{"formula": "Zn-Zr co-doped wurtzite AlN with 12.5% Zn and 12.5% Zr on the cation sites", "case": "zero pressure, one Al₃₆Zn₆Zr₆N₄₈ SQS", "xc": "DFT (LDA)", "√(C33^D/ρ) [km s⁻¹]": 8.67}
{"formula": "alpha-cristobalite SiO₂ (101) surface carrying 4.9 × 10¹⁴ single silanols/cm²", "case": "band of the C-H stretch of CH2 bonded to C and N (the lower in wavenumber of 2 such; one mode per cell) at the reacting site after the step O-H* + Hf(NEtMe)4 → O-Hf(NEtMe)3* + HNEtMe, A_cell = 1.6 nm²", "xc": "rev-vdW-DF2", "remark": "the product may have lower forms", "mean length of the bonds involved in the stretch [Å]": 1.114}
{"formula": "bare W(110)", "case": "reaction Hf(NMe2)4 → Hf(NMe2)3* + NMe2* (Hf(NMe2)4 = tetrakis(dimethylamido)hafnium) at a full inhibitor layer of isopropanol (bound by iPrOH → C3H7O* + ½ H2; 4.0 per nm²), 1.48 nm² cell, gas at 10 Pa", "xc": "transition-state theory on rev-vdW-DF2//r2SCAN+rVV10", "remark": "not checked against measurements; from a constrained structure, not a true saddle; the product can fall back, so it assumes a further step that takes 1 s; with estimated vibrations", "lg(r_net / s⁻¹) per site, competing pathways excluded, T = 150 °C": -38.8, "lg(r_net / s⁻¹) per site, competing pathways excluded, T = 250 °C": -35.2, "lg(r_net / s⁻¹) per site, competing pathways excluded, T = 350 °C": -32.7}
{"formula": "wurtzite Al₀.₇₅Sc₀.₂₅N with 6.25% Zn on the cation sublattice compensated by V_N on 2.08% of N sites", "case": "zero stress, one Al₃₃Sc₁₂Zn₃N₄₇ SQS supercell, coherent switching path through the planar layered-hexagonal structure", "xc": "HSE06 on r2SCAN+rVV10 geometries", "remark": "not checked against measurements", "ΔEsw (switching barrier) [meV per formula unit]": 121.3}
{"formula": "aqueous cleavage of the Ti-N bond of Ti(OOH)(OH)2-NHTi(OH)3 (a cluster model of titanium nitride in peroxide) by OH⁻", "case": "3 additional explicit water molecules, 1 M etchant, hydrolysis", "xc": "LC-ωPBE-D3(BJ)/SMD//B3LYP-D4", "remark": "this method missed its lab check; the metal has fewer neighbors than in many solids, so may react far more easily than its film; the metal may hold too few waters; ωB97M-V's barriers on metals are below measured ones; forms with a further bridge, which can be much lower, were left out", "effective activation Gibbs energy at 25 °C (maximum rise above the lowest preceding minimum, reactants included) [kJ mol⁻¹]": 14.8, "log10 k (Eyring, per bond, k in s⁻¹, 25 °C, 1 M etchant)": 10.2}
{"formula": "interstitial H in a non-crystalline In-Ga-Zn mixed oxide (In:Ga:Zn = 4:1:1 by moles of metal)", "xc": "DFT-r2SCAN", "remark": "a learned potential made the glass; not checked against measurements; the RPA puts such levels lower in energy; some of its traps are shallow in r2SCAN, and may ionise in a larger cell", "site-to-site standard deviation of the +1/-1 thermodynamic transition level [eV]": 0.19, "σ of ε(+1/-1) over sites, after any downhill hop at each charge [eV]": 0.19}
{"formula": "beta-N₄Si₃", "case": "complex of C on the Si site and Hf on the Si site, charge 0, C1 but nearly Cs symmetry, local vibrational mode: the highest of 2, mainly a stretch of N-C", "xc": "HSE06 at r2SCAN's lattice", "harmonic vibrational frequency [cm-1]": 1353}
{"formula": "N_O in a-InGaZnO₄", "case": "fourfold O site in the pristine host, with Ga at 2.02 Å and In at 2.11, 2.16 and 2.29 Å", "xc": "HISS", "remark": "a learned potential made the glass; not checked against measurements, and a related check on crystals missed; a single hole may be bound too weakly; one site in one model; includes a lasting rearrangement of the glass", "(0/+1) donor level below the conduction band [eV]": 1.21, "(0/+1) donor level above the valence band [eV]": 2.34}
{"formula": "SiI₂(ads) → SiI(ads) + I(ads) on Si-terminated CoSi₂(111)", "xc": "r2SCAN+rVV10//rev-vdW-DF2", "remark": "not checked against measurements", "ΔrE for separately adsorbed species [eV]": -0.65}
{"formula": "model 3 of the polar SiO₂/4H-SiC interfaces", "case": "O atom (bonded to 2 Si at 1.62 to 1.63 Å with an angle of 125°; 5.0 Å into the amorphous SiO2 from the interface at the Si face (0001) of 4H-SiC) in a stack", "xc": "r2SCAN ΔSCF on HSE06 geometries", "remark": "atoms' shifts narrowly missed their lab check; one small model of the interface", "O 1s XPS peak shift towards higher binding energy from the average position inside the amorphous SiO₂ [eV]": -0.13}
{"formula": "CTa₂", "sg": "#164", "case": "Co on the Ta site", "xc": "optB86b-vdW on r2SCAN geometries", "magnetic moment on the Co atom [Bohr magnetons]": 0.0}
{"formula": "monoclinic HfO₂", "case": "Ba on the Hf site, spin magnetic moments of 0 and 1 μB in charge states 0 and -1, respectively", "xc": "DFT-HSE06", "remark": "one charge is never the lowest (negative U)", "(-1/0) acceptor level above the valence band [eV]": 1.65, "(-1/0) acceptor level below the conduction band [eV]": 4.07}
{"formula": "the gas-phase dissociative electron attachment e⁻ + NiCl2(SMe2) → NiCl(SMe2)⁻ + Cl", "xc": "B2GP-PLYP-D3(BJ)//ωB97X-D3(BJ)", "remark": "not checked against measurements; the double hybrid and the other functionals disagree", "0 K thermochemical limit for the reaction [eV]": 0.60}
{"formula": "Mo(HF)NF₄ adsorbate on the mixed molybdenum/nitrogen termination of beta-Mo₂N(001)", "xc": "RPBE//rev-vdW-DF2", "remark": "the same calculation in rev-vdW-DF2 missed its lab check; some starts fell apart, so it may be short-lived", "reaction energy to form it from solid molybdenum and gaseous HF, NH₃ and H₂ [eV]": -2.11}
{"formula": "Ag at the coherent interface of Cu(111) with two sheets of h-BN", "case": "one solute atom per 0.66 nm², matched at 1:1 surface cells, rotated by 0°, BN strained by 0.7% and 0.7%", "xc": "rev-vdW-DF2", "remark": "the same calculation in r2SCAN missed its lab check; an idealized interface, with no sites tried inside the BN; includes a transfer of charge that parted faces wouldn't have", "effect of solute on work of separation, per solute atom, Rice-Wang (positive = cohesion-enhancing, negative = embrittling), BN-side fracture surface carrying the solute [eV]": 2.54}
{"formula": "bare Cu(111) surface", "case": "N,N-dimethylaniline adsorbed, slab cell with a surface area of 0.88 nm²", "xc": "transition-state theory on r2SCAN+rVV10", "Arrhenius desorption activation energy of the intact molecule at 250 °C [eV]": 1.24, "log10 of the attempt frequency for molecular desorption in s⁻¹ at 250 °C": 17.3, "150 °C rate constant for desorption as the intact molecule, as log10(k/s⁻¹)": 2.5, "250 °C rate constant for desorption as the intact molecule, as log10(k/s⁻¹)": 5.4, "350 °C rate constant for desorption as the intact molecule, as log10(k/s⁻¹)": 7.3, "450 °C rate constant for desorption as the intact molecule, as log10(k/s⁻¹)": 8.6}
{"formula": "the reaction HBr* → Br* + H* on Si/Ti-terminated C54-TiSi2(131) (axes a < b < c)", "xc": "harmonic transition-state theory on optB88-vdW//rev-vdW-DF2", "remark": "the same calculation in rev-vdW-DF2 missed its lab check on barriers; the saddle is mainly another motion than the bond's breaking", "log10 of the forward rate constant in s⁻¹ at 200 °C": 12.9, "log10 of the forward rate constant in s⁻¹ at 300 °C": 12.9, "log10 of the forward rate constant in s⁻¹ at 400 °C": 13.0, "log10(k_rev/s⁻¹) at 300 °C, per site at unit coverages": -5.5, "log10 of the reactive uptake coefficient per gas-surface collision at T = 300 °C": -0.2}
{"formula": "am-Al₂O₃ with a surface OH concentration of 7.2 per nm²", "case": "C atom (bonded to 3 H and Al; one of 2 alike) of intact adsorbed AlMe2Cl, adsorbate coverage of 0.90 per nm²", "xc": "r2SCAN ΔSCF on r2SCAN+rVV10 geometries", "remark": "not checked against measurements; one small patch, and a learned potential made the glass; the surface is metastable, as it has a lower form; a bond of the surface opens", "C 1s binding energy shift relative to C bonded to 3 H and Al in gas-phase AlMe2Cl [eV]": -1.45, "initial-state part of the C 1s shift (relative to C bonded to 3 H and Al in gaseous AlMe2Cl) [eV]": -0.82, "final-state (screening) part of the C 1s shift (relative to C bonded to 3 H and Al in gaseous AlMe2Cl) [eV]": -0.63}
{"formula": "SiHF₂* dissociation to SiF₂* + H* at the (111) surface of iridium", "xc": "rev-vdW-DF2", "remark": "the saddle is mainly another motion than the bond's breaking", "length of the breaking Si-H bond in the transition state [Å]": 1.51, "magnitude of the TS imaginary frequency with the slab atoms held fixed [cm-1]": 49, "net Bader charge of the adsorbate at the transition state [e]": 0.41, "ZPVE correction to the forward barrier height [eV]": -0.01}
{"formula": "Br in place of one Mo atom in the top plane of the Mo(111) surface", "case": "Br relaxes off the site", "xc": "rev-vdW-DF2", "remark": "metastable, as the impurity lies lower away from the site", "height of Br relative to the top atomic plane of the clean surface [Å]": 0.98, "Br displacement from the ideal lattice site [Å]": 1.84, "nearest-neighbor Br–Mo distance [Å]": 2.74, "AIM atomic charge q_Br [e]": -0.55, "largest atomic displacement in the host lattice [Å]": 0.11}
{"formula": "hydroxylated (1̄11) surface of monoclinic ZrO₂, with 4.5 bridging OH groups per nm²", "case": "H2O adsorbed on a full inhibitor layer of acetic acid (bound by AcOH + OH* → C2H3O2* + H2O; 4.5 per nm²), slab cell with a surface area of 1.33 nm²", "xc": "transition-state theory on rev-vdW-DF2//r2SCAN+rVV10", "remark": "r2SCAN+rVV10 missed its lab check on layers' densities and losses", "Arrhenius desorption activation energy of the intact molecule at 250 °C [eV]": 0.97, "150 °C rate constant for desorption as the intact molecule, as log10(k/s⁻¹)": 4.8, "250 °C rate constant for desorption as the intact molecule, as log10(k/s⁻¹)": 7.1, "350 °C rate constant for desorption as the intact molecule, as log10(k/s⁻¹)": 8.5, "450 °C rate constant for desorption as the intact molecule, as log10(k/s⁻¹)": 9.6}
{"formula": "N dangling bond bonded to two Si, close to the interface of Si₃N₄ on polar GaN faces", "case": "5.5 Å into the amorphous Si3N4 from interface 1, the Ga face, (0001), of GaN against Si3N4, total charge 0, reaction: N• + H2 → N-H + H", "xc": "LC-ωPBE", "remark": "one path at one site in one model; an end point may not be fully relaxed; the path dips below its end; not checked against measurements", "total-energy change from initial to final state [eV]": -1.15}
{"formula": "gas-phase dissociative electron attachment e⁻ + Sb(OMe)2 → Sb(OMe)⁻ + OCH3", "xc": "CCSD(T)//ωB97X-D3(BJ)", "remark": "not checked against measurements", "0 K thermochemical limit for the reaction [eV]": 1.75}
{"formula": "[TaF₅(OH)]⁻ dissolved in water", "case": "oct., spin mult. 1", "xc": "B3LYP-D4/C-PCM with no outer waters", "d_min(Ta–F) [Å]": 1.941, "longest bonded Ta–F distance [Å]": 1.960, "bond distance between tantalum and the hydroxyl oxygen [Å]": 1.880}